DFT results

r2SCAN+rVV10 predicts that Rb2YPuSe4 in No. 10 has a hole effective mass along b of 0.31 m0, an effective hole mass along a direction 7° from the a axis of 1.2 m0 and a valence-band hole effective mass at an angle of 7° to the reciprocal axis c* of 6.2 m0.
r2SCAN meta-GGA gives Na2HoErS4 in No. 10 an a-axis hole effective mass of 0.71 m0, a hole effective mass along b of 0.71 m0 and a hole effective mass perpendicular to the ab plane of 3.3 m0.
r2SCAN+U+rVV10 predicts that Mn3In4Cl10 in No. 139 has a hole eff. mass (ab plane) of 1.9 m0.
r2SCAN+U+rVV10 gives KHgCoCl5 in C2/c an effective hole mass along a direction 7° from the a axis of 1.2 m0 and a valence-band hole effective mass at an angle of 7° to the reciprocal axis c* of 3.2 m0.
r2SCAN+rVV10 predicts that 2,5-dithiobiurea (C2H6N4S2) in No. 15 has a hole effective mass along b of 3.4 m0, an effective hole mass 4° away from the [101] direction of 5.3 m0 and an effective hole mass 20° away from the [10−1] direction of 12 m0.
r2SCAN+rVV10 predicts that Sn2TeBr2 in R-3m has a hole eff. mass (ab plane) of 0.52 m0 and a hole effective mass along [001] of 0.76 m0.
r2SCAN+rVV10 gives yttrium(III) sulfide (Y2S3) in No. 15 a valence-band hole effective mass at an angle of 7° to the reciprocal axis c* of 0.82 m0, an effective hole mass along a direction 7° from the a axis of 2.0 m0 and a hole effective mass along b of 2.9 m0.
r2SCAN meta-GGA gives Ba2HgTeO6 in C2/m an effective hole mass along a direction 8° from the a axis of 0.95 m0, a hole effective mass along b of 1.4 m0 and a valence-band hole effective mass at an angle of 8° to the reciprocal axis c* of 1.6 m0.
r2SCAN+rVV10 predicts that C6H16N2O7P2Zn in No. 2 has an effective hole mass 13° away from the [1−10] direction of 2.6 m0, a valence-band hole effective mass at an angle of 15° to c of 5.7 m0 and an effective hole mass 14° away from the [11−1] direction of 8.7 m0.
r2SCAN+rVV10 gives AgRhBr4 in C2/m a hole effective mass along b of 0.56 m0, a hole effective mass perpendicular to the ab plane of 1.3 m0 and an a-axis hole effective mass of 3.5 m0.
r2SCAN meta-GGA predicts that Ca4N2Te in No. 63 has an a-axis hole effective mass of 0.70 m0, a hole effective mass along b of 3.7 m0 and a hole effective mass along [001] of 4.7 m0.
r2SCAN+rVV10 gives Tl2ScInBr6 in R-3 a hole eff. mass (ab plane) of 1.4 m0 and a hole effective mass along [001] of 2.3 m0.
r2SCAN meta-GGA gives sodium niobate (phase Q) an a-axis hole effective mass of 2.5 m0, a hole effective mass along b of 4.5 m0 and a hole effective mass along [001] of 4.8 m0.
r2SCAN+rVV10 gives hcp argon a hole eff. mass (ab plane) of 7.0 m0 and a hole effective mass along [001] of 6.6 m0.
r2SCAN+rVV10 predicts that Rb2PtS2 in Cmc21 has an a-axis hole effective mass of 0.79 m0, a hole effective mass along [001] of 2.2 m0 and a hole effective mass along b of 6.5 m0.
r2SCAN+rVV10 predicts that BaAl2Te4 in P4/nbm has a hole eff. mass (ab plane) of 0.86 m0 and a hole effective mass along [001] of 0.73 m0.
r2SCAN+U predicts that MgMnO(AsO4) in No. 19 has a hole effective mass along b of 1.4 m0, a hole effective mass along [001] of 1.6 m0 and an a-axis hole effective mass of 2.5 m0.
r2SCAN+rVV10 predicts that CsMgCd3As3 in Pmm2 has a hole effective mass along [001] of 0.82 m0, a hole effective mass along b of 1.0 m0 and an a-axis hole effective mass of 1.1 m0.
r2SCAN+rVV10 predicts that Tl2BiInCl6 in No. 146 has a hole eff. mass (ab plane) of 0.88 m0 and a hole effective mass along [001] of 1.1 m0.
r2SCAN+rVV10 predicts that Rb2IBr3 in P42/nmc has a hole effective mass along [001] of 0.13 m0.
r2SCAN+rVV10 gives InAlSnF6 in No. 8 a hole eff. mass (10° from bc-plane normal) of 2.6 m0, a hole effective mass along b of 4.5 m0 and a valence-band hole effective mass at an angle of 10° to c of 15 m0.
r2SCAN+rVV10 predicts that BaSbSe2F in No. 2 has a m*h (∥ [110]) of 1.7 m0, a m*h (∥ [1−10]) of 2.4 m0 and a hole effective mass perpendicular to the ab plane of 19 m0.
r2SCAN meta-GGA predicts that Ce2O(PO4)2 in No. 64 has a hole effective mass along b of 2.9 m0, an a-axis hole effective mass of 7.5 m0 and a hole effective mass along [001] of 12 m0.
r2SCAN+rVV10 predicts that C14H11NO in P21 has a hole effective mass along b of 1.6 m0 and a hole effective mass along [001] of 3.5 m0.